| crystal | symmetry | case | theory | remark | result |
|---|---|---|---|---|---|
| tetragonal Nb<sub>8</sub>Au | I4/mmm, #139 | +2% biaxial strain in the (001) plane, other dimensions held | HSE12s | - | calculated bandgap energy 0.00 eV |
| MnRh2In | P4/mmm | -1% biaxial strain in the (001) plane | PBEsol | without LO-TO splitting | ω<sub>max</sub>(Γ) 253 cm^-1 |
| monoclinic Ga<sub>4</sub>NP<sub>2</sub>As | Pm, #6 | - | GFN1-xTB (tight binding) | - | bulk modulus K 69 GPa |
| hexagonal SiO<sub>2</sub> (silicon(IV) oxide) | P6<sub>3</sub>22, #182 | -1.6% uniaxial strain along [11-20] | r2SCAN | doubtful: two programs disagree under PBEsol | directionally averaged hole effective mass (harmonic mean) 1.691 m₀; axial stress under uniaxial loading (tensile positive) -1.024 GPa |
| cubic Fe<sub>4</sub>Co<sub>8</sub>In<sub>3</sub>Ga | Pm-3m, #221 | - | r2SCAN | - | N(E) within ~0.4 eV of E<sub>F</sub> 0.620 states/eV per atom; spin polarization P close to the Fermi level -40.31 %; maximum spin magnetic moment on a single atom 3.081 μB |
| cubic Mn<sub>6</sub>NiAl | Pm-3, #200 | - | r2SCAN+rVV10 | - | N(E) within ~0.2 eV of E<sub>F</sub> 0.603 states/eV per atom; spin polarization P close to the Fermi level -41.08 %; maximum spin magnetic moment on a single atom 3.648 μB |
| rhombohedral Al<sub>3</sub>B<sub>4</sub>N<sub>7</sub> | R3m, #160 | -1% uniaxial strain along [11-20] | r2SCAN | - | V/N 7.8 Å³/atom |
| Sr3V2O8 | R-3m | +2% biaxial strain in the (10-10) plane, other dimensions held | r2SCAN | doubtful | directionally averaged hole effective mass (harmonic mean) 2.179 m₀ |
| monoclinic CaAg<sub>2</sub>GeS<sub>3</sub>Se | P2<sub>1</sub>, #4 | - | HSE06 | - | mean bond length between the Ca site and its 8 nearest neighbours 3.072 Å |
| orthorhombic NbPdSi | Pnma, #62 | +1% biaxial strain in the (001) plane | r2SCAN | - | maximum first-shell Pd–neighbour separation r<sub>max</sub> 2.525 Å; strain component in the direction normal to (001) -0.858 % |
| Sc12AlSn3 | P4/mmm | - | PBEsol | - | N(E) within ~0.4 eV of E<sub>F</sub> 1.487 states/eV per atom |
| monoclinic ScAg<sub>5</sub> | C2/m, #12 | -1% biaxial strain in the (010) plane | HSEsol | - | calculated bandgap energy 0.00 eV |